Simulation summary

PBE+D3(BJ) predicts that the (110) surface of SrB6 (space group Pm-3m) (8.9 Å film) has a work function of 4.8 eV. Experimentally, SrB6 (Pm-3m) has a work function of 2.7 eV. TPSS predicts that a (110)-oriented surface of lithium arsenide (Li3As) (space group Fm-3m) (d_slab = 19.5 Å) has an ionization potential of 4.0 eV. MACE-MPA-0 (machine-learned potential) gives a (11-20)-oriented surface of lead tin antimonide (PbSnSb2) (space group P-6m2) (d_slab = 5.1 Å) a surface energy of 0.2 J/m². DFT-PBE gives a Ca_{Na} center in NbTaLiNaO6 (space group R3) (1 out of 4) (remark: doubtful) a net spin moment of the cell of 0.224 μB and a largest spin moment on one atom of 0.034 μB. DFT-PBE predicts that a (10-10)-oriented surface of anti-NiAs-type NbN (d_slab = 5.2 Å) has a mean distance to the nearest neighbour of 2.132 Å, a distance between the film's outermost nuclei of 3.785 Å and a shortest distance between two atoms of 2.116 Å. DFT (r2SCAN) gives a V_{Ni}[0] center in L10 FeNi (32-atom supercell, Ni-rich conditions) (remark: doubtful: it includes the strain energy of another functional's geometry) a defect formation energy of 2.0 eV. DFT-PBE predicts that WSiC2 (space group P3m1) has a volume of 12 Å³ per atom. PBE0@PBE predicts that Sn2SSe3 (space group P21/m) has a calculated band gap of 2.0 eV.